Calculated properties

formula, symmetry, case, method, remark, result
intermetallic Zr3Cd3Cu2, P-62m, -, GGA-PBEsol, -, DOS within ~0.2 eV of EF 0.868 states/eV per atom; Hill shear modulus 25.58 GPa; Hill-averaged Young's modulus 71.00 GPa; C11 140.4 GPa; C12 98.66 GPa; C13 93.44 GPa
intermetallic SrCaAg2, P4/mmm, -, r²SCAN, -, DOS within ~0.2 eV of EF 0.736 states/eV per atom; isotropically averaged Drude plasma energy 5.657 eV; Drude plasma frequency for light polarized in the basal plane 5.624 eV; free-carrier plasma energy in the c direction 5.721 eV; orientationally averaged ρλ figure of merit 11.25 10⁻¹⁶ Ω m²; basal-plane ρλ 11.19 10⁻¹⁶ Ω m²
La4Cu3Ge (lanthanum copper germanide), Pmm2, -, r²SCAN, -, DOS within ~0.2 eV of EF 1.070 states/eV per atom
PtCu3, Pm-3m, +1% uniaxial strain along [110], GGA-PBEsol, -, DOS within ~0.2 eV of EF 0.490 states/eV per atom; avg. Fermi velocity vF 5.530 10⁵ m/s; strain-induced change in total energy 0.630 meV per atom; applied uniaxial stress (σ > 0 for tension) 1.678 GPa
PbSiCSn, P3m1, -, GGA-PBEsol, -, DOS within ~0.2 eV of EF 0.325 states/eV per atom; avg. Fermi velocity vF 7.305 10⁵ m/s
Au2In, Fd-3m, -, HSE, -, DOS within ~0.2 eV of EF 0.354 states/eV per atom
Si2CGe, Pmm2, "uniaxially strained by -2.25% along [010], zero transverse strain", optB86b-vdW, -, DOS within ~0.2 eV of EF 0.087 states/eV per atom; strain-induced change in total energy 5.066 meV per atom; applied uniaxial stress (σ > 0 for tension) -4.816 GPa
FeSi (iron silicide), P6/mmm, at the lattice parameters of FeGe, TM, -, DOS within ~0.2 eV of EF 0.630 states/eV per atom; spin polarisation in the vicinity of the Fermi level -45.67 %; maximum spin magnetic moment on a single atom 1.438 μB
intermetallic Fe2Pd4CuPt, Cmmm, 12 GPa, GGA-PBEsol, -, DOS within ~0.2 eV of EF 0.678 states/eV per atom; spin polarisation in the vicinity of the Fermi level -33.71 %; maximum spin magnetic moment on a single atom 3.166 μB
intermetallic MgSc2Sn, P4/mmm, -, WC, -, DOS within ~0.2 eV of EF 1.094 states/eV per atom; avg. Fermi velocity vF 2.605 10⁵ m/s
Cu2ZrAs2 (copper zirconium arsenide), P-3m1, -, HSE, -, DOS within ~0.2 eV of EF 0.110 states/eV per atom; Hill shear modulus 49.54 GPa; Hill-averaged Young's modulus 129.7 GPa; C11 200.7 GPa; C12 74.10 GPa; C13 71.75 GPa
intermetallic ScZrCuZn, P4mm, -, r²SCAN+D3(BJ), -, DOS within ~0.2 eV of EF 0.665 states/eV per atom; avg. Fermi velocity vF 3.232 10⁵ m/s; spin polarisation in the vicinity of the Fermi level -3.54 %; maximum spin magnetic moment on a single atom 0.591 μB
RhPdZnAl, P4mm, on the lattice of RhPdZnGa, r²SCAN+D3(BJ)-ATM, -, DOS within ~0.2 eV of EF 0.280 states/eV per atom; avg. Fermi velocity vF 6.417 10⁵ m/s; isotropically averaged Drude plasma energy 5.464 eV; Drude plasma frequency for light polarized in the basal plane 5.853 eV; free-carrier plasma energy in the c direction 4.589 eV; orientationally averaged ρλ figure of merit 13.98 10⁻¹⁶ Ω m²
SnSi4C2Ge3, Imm2, -, HISS, -, DOS within ~0.2 eV of EF 0.086 states/eV per atom
intermetallic Mg2Rh3In, Cmmm, [100] axis strained uniaxially by -2.25%, r²SCAN, -, DOS within ~0.2 eV of EF 0.372 states/eV per atom; strain-induced change in total energy 4.820 meV per atom; applied uniaxial stress (σ > 0 for tension) -4.483 GPa
TiAuSi2 (titanium gold silicide), P4/mmm, -, WC, -, DOS within ~0.2 eV of EF 0.562 states/eV per atom; avg. Fermi velocity vF 3.980 10⁵ m/s
CaRhNi, Imma, -, HISS, -, DOS within ~0.2 eV of EF 0.457 states/eV per atom
1T-PdSe2, -, -, SCAN, -, DOS within ~0.2 eV of EF 0.361 states/eV per atom; avg. Fermi velocity vF 4.940 10⁵ m/s
intermetallic HfTaW, Imma, -, HSE, -, DOS within ~0.2 eV of EF 1.065 states/eV per atom
intermetallic Rb2HgBi, Cmcm, -, r²SCAN, -, DOS within ~0.2 eV of EF 0.530 states/eV per atom
Hf2SSe2Te, P3m1, +1.5% uniaxial strain along [11-20], r²SCAN+rVV10, -, DOS within ~0.2 eV of EF 0.162 states/eV per atom
intermetallic ReIr3, P63/mmc, -, WC, doubtful, DOS within ~0.2 eV of EF 0.797 states/eV per atom
Rb2BaPtO4 (rubidium barium platinum oxide), I-4m2, -, OFR2, -, DOS within ~0.2 eV of EF 1.396 states/eV per atom
intermetallic TaRu2Ag, I-4m2, -, r²SCAN+rVV10, -, DOS within ~0.2 eV of EF 1.114 states/eV per atom; avg. Fermi velocity vF 2.451 10⁵ m/s
MgZrRu4, F-43m, -, GGA-PBEsol, -, DOS within ~0.2 eV of EF 1.147 states/eV per atom
HfTi2Au2NiAl3, Amm2, -, GGA-PBEsol, -, DOS within ~0.2 eV of EF 0.519 states/eV per atom; Hill shear modulus 59.20 GPa; Hill-averaged Young's modulus 156.8 GPa; ν (Hill average) 0.325; longitudinal acoustic velocity (polycrystalline average) 4.968 km s⁻¹; transverse sound velocity vt of the polycrystalline aggregate 2.531 km s⁻¹
intermetallic SrPd4In, F-43m, -, GGA-PBEsol, -, DOS within ~0.2 eV of EF 0.425 states/eV per atom; Hill shear modulus 37.08 GPa; Hill-averaged Young's modulus 100.6 GPa; C11 159.3 GPa; C12 95.27 GPa; C44 40.92 GPa
Re6AlGe (rhenium aluminum germanide), Pm-3, -, HISS, -, DOS within ~0.2 eV of EF 0.603 states/eV per atom; Hill shear modulus 119.2 GPa; Hill-averaged Young's modulus 320.7 GPa; C11 615.6 GPa; C12 209.2 GPa; C44 82.18 GPa
B2 CoFe, -, +2.4% equibiaxial strain in (110), GW (G₀W₀@PBEsol), -, DOS within ~0.2 eV of EF 0.396 states/eV per atom; spin polarisation in the vicinity of the Fermi level -21.43 %
intermetallic HfNb2Mo3, Cmmm, -, HSE, -, DOS within ~0.2 eV of EF 0.734 states/eV per atom
α-MoB, -, +1.6% equibiaxial strain in (100), r²SCAN+rVV10+SOC, -, DOS within ~0.2 eV of EF 0.329 states/eV per atom; strain-induced change in total energy 10.37 meV per atom; mean in-plane normal stress in the tension-positive convention 9.864 GPa
TaMoPt2Al4, Pmmm, -, GGA-PBEsol, -, DOS within ~0.2 eV of EF 0.590 states/eV per atom; Hill shear modulus 63.88 GPa; Hill-averaged Young's modulus 171.5 GPa; ν (Hill average) 0.342; longitudinal acoustic velocity (polycrystalline average) 4.994 km s⁻¹; transverse sound velocity vt of the polycrystalline aggregate 2.446 km s⁻¹